Calculated properties

We ran r2SCAN meta-GGA on scandium incorporated on the strontium sublattice (6-fold site) in Sr2Ta2O7 (#63) (x_Sc = 12.5%) and found that its a is 3.942 Å, its b-axis length is 27.00 Å, its unit cell dimension c is 5.609 Å, its mean dopant–neighbour distance over the 6 closest atoms is 2.177 Å and its relative change in volume per atom is -3.164 %.

We ran r2SCAN meta-GGA on the (11-20) surface of Li2Nb2Se3S (P3m1) (6.9 Å film) and found that its ionization potential is 4.17 eV.

We ran HISS on the BaMgAsH (11-20) surface (#156) (4.5 Å thick film) and found that its electron affinity is 1.86 eV.

When the neutral indium vacancy in CsInBr2 (#15) (32-atom host supercell, chemical potentials taken from the elemental phases) is calculated with AM05 (remark: doubtful: it includes the strain energy of another functional's geometry), the formation energy E_f is 0.54 eV.

We ran CAM-B3LYP on ordered In1.5Al0.5O3 (#187) and found that its calculated largest energy gap near the Fermi level is 5.860 eV and its calculated HOMO-LUMO energy gap ΔE_HL is 5.860 eV.

We ran r2SCAN meta-GGA on Mg6InBi5 (#2) and found that its calculated VBM–CBM gap is 0.00 eV.

When Rh2CoSe6 (#12) is calculated with MACE-MPA-0 (machine-learned potential) (remark: without LO-TO splitting), the highest phonon wavenumber at q = 0 (without LO–TO splitting) is 215 cm⁻¹.

When a neutral P-on-Hg antisite in Cs4HgP2 (R-3m) (28-atom cell) is calculated with r²SCAN+rVV10, the net magnetic moment of the simulation cell (spin only) is 1 μ_B and the largest local spin magnetic moment μ_spin is 0.178 μ_B.

We ran r2SCAN meta-GGA on a neutral V-on-Ru antisite in V2MoRu (P4/mmm) (32-atom cell) and found that its average outward movement of the atoms coordinating the defect site is -0.012 Å and its greatest distance moved by any host atom is 0.012 Å.

When a two-dimensional (2D) nanosheet of ordered WSe0.5Te1.5 (#8) (layer number N = 1) is calculated with HSEsol (remark: doubtful), the ionization potential is 5.01 eV.

We ran DFT (PBEsol) on a neutral nickel-on-titanium antisite in Ti2Ni9Zn (#123) (48 atoms/cell) and found that its electron spin polarization in an energy window around E_F is -24.91 %.

We ran HSE06 hybrid DFT on the neutral scandium vacancy (16-fold site) in Sc3Cu7Zn2 (#12) (36 atoms/cell) and found that its density of states within about 0.4 eV of the Fermi energy is 0.495 states/eV per atom.

We ran DFT-LDA on germanium incorporated on the arsenic sublattice in BaZrAs2O8 (#12) (1-in-8 replacement) and found that its net magnetic moment of the simulation cell (spin only) is 1 μ_B and its largest local spin magnetic moment μ_spin is 0.688 μ_B.

We ran DFT (PBEsol) on Ba3Sr3Bi2SbCl3 (#8) (remark: doubtful) and found that its ε_s is 19.5.

When CaRuSn (#129) is calculated with DFT-LDA, the calculated VBM–CBM gap is 0.00 eV.

When a (11-20) thin film of AgInSe2 (approximately 9 Å thick, indexed in the ordered unit cell, with Te on the outermost Se sites) is calculated with DFT (PBEsol), the ionization potential is 5.27 eV.

We ran DFT (PBEsol) on hafnium incorporated on the tantalum sublattice (site 3 of 4) in Ta4V2C3 (#156) (1-in-16 replacement) and found that its ΔE_sub is 0.18 eV.

When the Nb5Mo4 (110) surface (#139) (20.4 Å thick film) is calculated with r2SCAN meta-GGA, the WF is 4.53 eV.

When La3SbO3 (#12) is calculated with DFT (PBEsol), the ΔH_f is -2.90 eV atom⁻¹.

When Na2Sb2Se3S (#6) is calculated with PBEsol+D3, the m_e* is 0.19 m₀.

We ran rev-vdW-DF2 on Zr2TiVTe8 (C2/m) and found that its ΔH_f is -0.69 eV atom⁻¹.

When Al substituting for Ga in D03 Fe3Ga (Fm-3m) (1 in 8) is calculated with DFT (PBEsol), the density of states within about 0.4 eV of the Fermi energy is 0.954 states/eV per atom, the electron spin polarization in an energy window around E_F is -30.55 %, the net magnetic moment of the simulation cell (spin only) is 47.75 μ_B and the largest local spin magnetic moment μ_spin is 2.449 μ_B.

We ran optB88-vdW on HfZrGe2 (Pmc21) and found that its density of states within about 0.4 eV of the Fermi energy is 0.311 states/eV per atom.

When a neutral ruthenium-on-gallium antisite in YRu2Ga2B (#123) (24-atom host supercell, chemical potentials taken from the elemental phases) is calculated with r2SCAN meta-GGA, the formation energy E_f is 2.31 eV.

When the LaPd4Ge2 (001) surface (#136) (9.8 Å thick film) is calculated with HSE06 hybrid DFT (remark: doubtful: it includes the strain energy of another functional's geometry), the surface energy γ is 1.41 J/m^2.

We ran DFT (PBEsol) on CsLu2Br7 (#65) and found that its bulk modulus K is 31 GPa.

We ran r²SCAN+SOC on NpOSe (#129) (remark: doubtful) and found that its density of states within about 0.4 eV of the Fermi energy is 0.435 states/eV per atom.

We ran DFT (PBEsol) on Cs2SnPbSe6 (#1) and found that its orientationally averaged effective hole mass (harmonic average) is 1.622 m₀.

We ran SG4 on CdSnO3 (#11) (remark: doubtful) and found that its average high-frequency dielectric constant is 4.463 and its zero-frequency electronic refractive index (directional average) is 2.112.

When silver incorporated on the aluminum sublattice in MoSi2-type Au2Al (#139) (1-in-9 replacement) is calculated with r²SCAN+SOC, the density of states within about 0.4 eV of the Fermi energy is 0.242 states/eV per atom.

We ran r2SCAN meta-GGA on the Sc3Ru3Ge2Si (10-10) surface (#189) (17.9 Å thick film) and found that its WF is 4.03 eV.

When the CaRuCoSi2 (100) surface (#119) (12.0 Å thick film) is calculated with WC (remark: doubtful: it includes the strain energy of another functional's geometry), the surface energy γ is 2.15 J/m^2.